{"formula": "beta-gallium sesquioxide", "case": "germanium at the gallium position (GeGa), q = +1 defects at 1x10^20 cm^-3 on fourfold (tetrahedral) Ga sites, ignoring scattering from mobile carriers", "xc": "HSE06 (partly with r2SCAN force constants) + T-matrix and Boltzmann transport", "remark": "the same calculation in r2SCAN missed its lab check on dopants that give free carriers; the longest shear waves are probably too slow", "mean phonon-defect scattering rate from the mass change alone (1 THz) [ns⁻¹]": 0.00014}
{"formula": "polar orthorhombic (Pca21) Hf0.5Zr0.5O2 with Gd on 6.25% of the cation sites and compensating vacancies on 1.56% of the O sites", "case": "(001) film at +1% biaxial strain, one quasi-random Hf15Zr15Gd2O63 cell, uniform polarization reversal with the polar and spacer layers swapping roles", "xc": "r2SCAN+rVV10", "remark": "not checked against measurements", "switching barrier [meV per formula unit]": 34.8, "energy of the reversed state relative to the start, with the dopants left in place [meV per formula unit]": 15.5, "spontaneous polarization (half the charge switched along c) [μC/cm²]": 45.0}
{"formula": "Cu(111) with adsorbed HCN", "xc": "RPBE//rev-vdW-DF2", "remark": "the same calculation in rev-vdW-DF2 missed its lab check", "adsorption energy (negative if bound) [eV]": 0.10, "formation energy (against CH4(g), NH3(g) and H2(g)) [eV]": 3.30}
{"formula": "hydrogen interstitial (H_i) in amorphous In2O3", "case": "180-atom cell, configuration 1", "xc": "HSE06 (relaxed in HSE06)", "remark": "a learned potential made the glass; the activation energy is too high, to judge by measurements", "long-range migration barrier from the deepest site (charge +1) [eV]": 1.19}
{"formula": "Ag", "sg": "Fm-3m", "case": "free-standing 1.51 nm diameter [110] nanowire, 30 atoms per repeat", "xc": "PBEsol + non-self-consistent spin-orbit coupling on rescaled r2SCAN geometries", "density of states at the Fermi level [states/(eV atom)]": 0.307}
{"formula": "gaseous CoCp(CO)(NH3)⁻", "case": "in loosely held pieces, anion of: ammine(carbonyl)(cyclopentadienyl)cobalt", "xc": "ωB97M-V//ωB97X-D3(BJ)", "remark": "spin-contaminated", "ground-state spin multiplicity": 2}
{"formula": "gas-phase dissociation HfCpBr⁻ → HfCp + Br⁻", "xc": "ωB97M-V//ωB97X-D3(BJ)", "remark": "not checked against measurements", "dissociation energy at 0 K [eV]": 2.17}
{"formula": "vitreous HfAl2O5", "case": "reaction Hf-O + HF → Hf-F + H-O of one molecule with one Hf-O bond, one scissile bond of 2.01 Å picked for a low-energy TS, attacked Hf centre bearing 6 O, departing O bearing 2 Al and 1 Hf at 107° and 136° to the scissile bond", "xc": "rev-vdW-DF2 on r2SCAN+rVV10 geometries", "remark": "the same calculation in r2SCAN+rVV10 missed its lab check on reaction energies; a learned potential made the glass; other bonds change too; the search is unsure in glasses with a metal; the molecule falls apart with no barrier; the attacked bond doesn't fully break", "reaction energy (from the free gas and the empty glass, negative if favourable) [eV]": 0.13}
{"formula": "an extra Cu atom in amorphous Y2O3", "case": "charge +1, Fermi level at mid-gap, mean over cells' lowest sites", "xc": "DD-PBE0 on r2SCAN geometries", "remark": "not checked against measurements; a learned potential made the glass; the glass settled further in some cells", "solution energy (against a free Cu atom) [eV]": -3.32}
{"formula": "TiN", "sg": "Fm-3m", "case": "dissolved Co, rich limits set by the pure elements or spontaneous vacancies, ignoring other compounds", "xc": "optB86b-vdW on r2SCAN geometries", "remark": "the same calculation in r2SCAN missed its lab check", "equilibrium activation energy of diffusion by Ti vacancies, from its most stable site (Ti-rich) [eV]": 6.08, "equilibrium activation energy of diffusion by N vacancies, from its most stable site (Ti-rich) [eV]": 2.58, "equilibrium activation energy of diffusion by Ti vacancies, from its most stable site (N-rich) [eV]": 3.01, "equilibrium activation energy of diffusion by N vacancies, from its most stable site (N-rich) [eV]": 9.57}
{"formula": "Mo (110), bare", "case": "bis(ethylcyclopentadienyl)ruthenium adsorbed on a full inhibitor layer of butylphosphonic acid (bound by BuPO3H2 → PC4H10O3* + ½ H2; 5.9 per nm²), less one molecule per cell,, 1.54 nm² supercell", "xc": "rev-vdW-DF2//r2SCAN+rVV10", "remark": "not checked against measurements; the reference layer relaxed to a lower form", "molecular adsorption energy (negative if bound) [eV]": -0.57}
{"formula": "Al8Mo3", "sg": "C2/m", "case": "off-stoichiometric, +0.2 at.% Mo, cell angle beta = 101 deg", "xc": "RPBE + transition-state theory with r2SCAN vibrations", "remark": "the same calculation in r2SCAN missed its lab check on diffusion in compounds; a lower path may exist", "Arrhenius activation energy at 300 °C of the net-transport (not tracer) diffusivity of Mo (along c) [eV]": 2.63, "log10 of the net-transport (not tracer) diffusivity of Mo in cm²/s at 100 °C (along c)": -40.2, "log10 of the net-transport (not tracer) diffusivity of Mo in cm²/s at 300 °C (along c)": -27.8, "log10 of the net-transport (not tracer) diffusivity of Mo in cm²/s at 400 °C (along c)": -24.3}
{"formula": "InGaZnO4 quenched into the amorphous state at 3 K ps⁻¹", "case": "O atom (bonded to 2 In and 2 Zn; 3.84 Å from the defect) at interstitial H (charge +1; as a hydroxyl; nearest metals Ga at 2.3 Å, Ga at 2.7 Å, In at 2.8 Å, Zn at 2.9 Å and In at 3.0 Å)", "xc": "LAK on r2SCAN geometries", "remark": "such values missed their lab check; a learned potential made the glass; includes a lasting rearrangement of the glass", "quadrupole coupling C_Q of ¹⁷O [MHz]": 2.13}
{"formula": "rock salt ZnO with Mg on 66.7% of the cation sites", "case": "stress-free, one quasi-random Mg32Zn16O48 cell", "xc": "DFT-PBEsol", "remark": "not checked against measurements", "lattice constant a [Å]": 4.232}
{"formula": "a free-standing (111) film of 4 cation layers cut from rhombohedral (R3) HfO2", "case": "indexed on a 5.1 × 5.1 × 5.1 Å cell, bare, faces named by its polarization as cut", "xc": "LDA on r2SCAN+rVV10 geometries", "remark": "not checked against measurements", "energy of the crystal that it was cut from relative to the bulk monoclinic (P21/c) phase [meV per cation]": 182.9}
{"formula": "bare RuAl (110) substrate", "case": "surface Al atom (bonded to 6 Ru and 3 Al, and to Cl of the adsorbate; level with the adsorbate-free surface's top heavy atom) beside reacted SiCl4 (split into Cl2Si (on Ru) and 2 × Cl (on Al and Ru)), 1.00 nm⁻² coverage", "xc": "PBEsol ΔSCF on r2SCAN+rVV10 geometries", "remark": "its lab check passed, but had no case like this; its calibration, in a metal, may not carry over; other products may be lower", "core-level Al 2p3/2 binding energy (from the Fermi level, calibrated to one measured line) [eV]": 72.40}